Computed values

crystal & system & method & remark & result \\
\hline
first transition state in the aqueous cleavage of the Si-H bond of Si(SiH3)3-H (a cluster model of silicon) by F⁻ with NH4⁺ & 3 further explicit waters, etchant at 1 mol/L, its parts already together, associative path; at this point: Si-F forms & B3LYP-D4/C-PCM & - & Si-H distance (bond to the leaving group) 1.485 Å; magnitude of the imaginary frequency 105 cm-1; Si-F distance (forming bond) 2.233 Å; angle between the forming bond and the bond to the leaving group 80 degrees \\
an isolated pair of neutral O and W atoms & lowest electronic state found, head-on collision, by centre-of-mass energy & scalar-relativistic Hartree-Fock & not checked against measurements & distance of closest approach (at 300 eV) 0.679 Å; distance of closest approach (at 1000 eV) 0.4779 Å; distance of closest approach (at 3000 eV) 0.3249 Å \\
amorphous Si$_{3}$N$_{4}$, surface groups: 4.3 NH$_{2}$/nm² + 4.3 NH/nm² & reaction N-[C2H6ClSi]* + Ru(EtCp)2 → N-Ru(EtCp)* + [C2H6ClSi]EtCp (Ru(EtCp)2 = bis(ethylcyclopentadienyl)ruthenium) at a full inhibitor layer of dichlorodimethylsilane (bound by SiMe2Cl2 + H* → SiC2H6Cl* + HCl; 2.6 per nm²), A = 1.16 nm², P = 10 Pa & transition-state theory on HSE06-D3(BJ)//r²SCAN+rVV10 & not checked against measurements; from a constrained structure, not a true saddle; its edge-sharing tetrahedra may be unusually reactive; one patch of a glass that a learned potential made; the slab has a lower form; with estimated vibrations & log10 of the rate constant of the reaction from the adsorbed state in s⁻¹ (250 °C) -48.1 \\
(001) germanium with a nitrided GeO$_{2}$ dielectric & mean line of the regular O atoms inside the amorphous GeO2 in a stack & PBEsol ΔSCF on HSE06 geometries & one small model of the interface & core-level O 1s binding energy (from the valence band maximum of Ge, calibrated to one measured line) 531.67 eV \\
dissociative electron attachment to gas-phase B(SH)$_{3}$ forming SH⁻ and B(SH)$_{2}$ & - & r²SCAN-D4//ωB97X-D3(BJ) & not checked against measurements & thermochemical threshold energy at 0 K 1.88 eV \\
β-SiC & Fe replacing Si, neutral defects, 1 × 10²⁰ cm⁻³, 300 K, RTA & PBEsol (partly with r²SCAN force constants) + T-matrix and Boltzmann transport & the same calculation in r2SCAN missed its lab check; may not be converged in the phonon mesh; from a small supercell, whose images affect the defect strongly & phonon frequency (below which 50% of the heat is carried) 3.4 THz; phonon mean free path (below which 50% of the heat is carried) 940 nm \\
single H atom inserted into amorphous Cu$_{50}$Zr$_{50}$ & single cell, lowest-energy site, Zr neighbors at 2.03, 2.06, 2.08 and 2.09 Å & r²SCAN & a learned potential made the glass & Bader charge of H -0.78 e; rough partial volume of H 1.6 Å³; change in the cell's magnetic moment on adding H -0.14 μB; largest displacement of a host atom (one of Zr) 0.06 Å \\
bare Ru(0001) & reaction Ru(tmm)(CO)3 → Ru(tmm)(CO)2* + CO* (Ru(tmm)(CO)3 = tricarbonyl(trimethylenemethane)ruthenium) at a full inhibitor layer of bis(dimethylamino)dimethylsilane (bound by SiMe2(NMe2)2 → SiC6H17N2* + ½ H2; 1.9 per nm²), less one molecule per cell,, 1.57 nm² cell & r²SCAN+rVV10 & not checked against measurements & reaction energy (from the separated reactants to the adsorbed products) -3.50 eV \\